Calculated properties

When PtMg (R-3m, no. 166) is calculated with r²SCAN, the shear modulus is 34 GPa and the Young's modulus is 95 GPa.